When B1 N1 [F-43m, no. 216] (temperature: 300) is calculated with Boltzmann equation in r2SCAN+rVV10, the direction-averaged lattice thermal conductivity κ_L at 300 K from dispersion-corrected r2SCAN is 867.9 W m-1 K-1, the lattice contribution to the thermal conductivity along the least conducting axis at 300 K, calculated by solving the BTE with the r²SCAN functional is 867.87 W m-1 K-1, the max/min LTC anisotropy at 300 K (DFT-r2SCAN + BTE) is 1.00, the mean relative phonon linewidth at 300 K (BTE, r2SCAN) is 0.00 % and the fractional contribution of intermode tunnelling to κ_ph at T = 300 K from the phonon Boltzmann equation in r2SCAN is 0.00 %. As measured, B1 N1 (F-43m) has a thermal conductivity of 7.6 W/(cm K) (zincblende, 298 K).
When Ag1 Cs2 Nb1 Te4 [P-1, no. 2] (temperature: 300) is calculated with Boltzmann equation in r2SCAN+rVV10, the direction-averaged lattice thermal conductivity κ_L at 300 K from dispersion-corrected r2SCAN is 0.28 W m-1 K-1, the lattice contribution to the thermal conductivity along the least conducting axis at 300 K, calculated by solving the BTE with the r²SCAN functional is 0.26 W m-1 K-1, the max/min LTC anisotropy at 300 K (DFT-r2SCAN + BTE) is 1.15, the mean relative phonon linewidth at 300 K (BTE, r2SCAN) is 5.69 % and the fractional contribution of intermode tunnelling to κ_ph at T = 300 K from the phonon Boltzmann equation in r2SCAN is 30.97 %.
When In7 Ir9 S24 [C2/m, no. 12] (temperature: 300) is calculated with Boltzmann equation in r2SCAN+rVV10, the direction-averaged lattice thermal conductivity κ_L at 300 K from dispersion-corrected r2SCAN is 8.7 W m-1 K-1, the lattice contribution to the thermal conductivity along the least conducting axis at 300 K, calculated by solving the BTE with the r²SCAN functional is 6.87 W m-1 K-1, the max/min LTC anisotropy at 300 K (DFT-r2SCAN + BTE) is 1.42, the mean relative phonon linewidth at 300 K (BTE, r2SCAN) is 0.67 % and the fractional contribution of intermode tunnelling to κ_ph at T = 300 K from the phonon Boltzmann equation in r2SCAN is 2.81 %.
We ran Boltzmann equation in r2SCAN+rVV10 on Al2 As4 Mg1 Si1 [I-4, no. 82] (temperature: 300) and found that its direction-averaged lattice thermal conductivity κ_L at 300 K from dispersion-corrected r2SCAN is 34.0 W m-1 K-1, its lattice contribution to the thermal conductivity along the least conducting axis at 300 K, calculated by solving the BTE with the r²SCAN functional is 30.85 W m-1 K-1, its max/min LTC anisotropy at 300 K (DFT-r2SCAN + BTE) is 1.15, its mean relative phonon linewidth at 300 K (BTE, r2SCAN) is 0.38 % and its fractional contribution of intermode tunnelling to κ_ph at T = 300 K from the phonon Boltzmann equation in r2SCAN is 0.20 %.
When Pt2SnSb2Te [P21] (temperature: 300) is calculated with Boltzmann equation in r2SCAN+rVV10 (remark: without scattering by electrons), the direction-averaged lattice thermal conductivity κ_L at 300 K from dispersion-corrected r2SCAN is 12.4 W m-1 K-1, the lattice contribution to the thermal conductivity along the least conducting axis at 300 K, calculated by solving the BTE with the r²SCAN functional is 12.12 W m-1 K-1 and the max/min LTC anisotropy at 300 K (DFT-r2SCAN + BTE) is 1.05.
We ran Boltzmann equation in r2SCAN+rVV10 on Cd1 Ga2 N4 Si1 [Pmn2_1, no. 31] (temperature: 300) and found that its direction-averaged lattice thermal conductivity κ_L at 300 K from dispersion-corrected r2SCAN is 39.5 W m-1 K-1, its lattice contribution to the thermal conductivity along the least conducting axis at 300 K, calculated by solving the BTE with the r²SCAN functional is 34.40 W m-1 K-1, its max/min LTC anisotropy at 300 K (DFT-r2SCAN + BTE) is 1.26, its mean relative phonon linewidth at 300 K (BTE, r2SCAN) is 0.51 % and its fractional contribution of intermode tunnelling to κ_ph at T = 300 K from the phonon Boltzmann equation in r2SCAN is 0.29 %.
When As1 B2 P1 [P-4m2, no. 115] (temperature: 300) is calculated with Boltzmann equation in r2SCAN+rVV10, the direction-averaged lattice thermal conductivity κ_L at 300 K from dispersion-corrected r2SCAN is 417.9 W m-1 K-1, the lattice contribution to the thermal conductivity along the least conducting axis at 300 K, calculated by solving the BTE with the r²SCAN functional is 352.99 W m-1 K-1, the max/min LTC anisotropy at 300 K (DFT-r2SCAN + BTE) is 1.28, the mean relative phonon linewidth at 300 K (BTE, r2SCAN) is 0.10 % and the fractional contribution of intermode tunnelling to κ_ph at T = 300 K from the phonon Boltzmann equation in r2SCAN is 0.03 %.
When Cd1 Cs2 Ge1 Te4 [Fddd, no. 70] (temperature: 300) is calculated with Boltzmann equation in r2SCAN+rVV10, the direction-averaged lattice thermal conductivity κ_L at 300 K from dispersion-corrected r2SCAN is 0.37 W m-1 K-1, the lattice contribution to the thermal conductivity along the least conducting axis at 300 K, calculated by solving the BTE with the r²SCAN functional is 0.28 W m-1 K-1, the max/min LTC anisotropy at 300 K (DFT-r2SCAN + BTE) is 1.88, the mean relative phonon linewidth at 300 K (BTE, r2SCAN) is 4.55 % and the fractional contribution of intermode tunnelling to κ_ph at T = 300 K from the phonon Boltzmann equation in r2SCAN is 24.79 %.